Computed values

| Compound | Symmetry | Case | Functional | O binding energy (one added atom) [eV] | Relaxation volume of one O interstitial [Å^3] | Change in total cell magnetisation on addition of one oxygen atom [μB] |
|---|---|---|---|---|---|---|
| HfNbC | Pmn21 | interstitial O | DFT (r2SCAN) | 4.40 | -1.3 | 0.00 |
| Gd3Y13O24 | P1 | interstitial O | DFT (r2SCAN) | -0.71 | 7.5 | 0.00 |
| Ta6S | P-1, no. 2 | O in an interstitial position | DFT (r2SCAN) | 3.86 | 3.4 | 0.00 |
| YBO3 | Cmcm | interstitial O | DFT (r2SCAN) | -1.17 | 7.7 | 0.00 |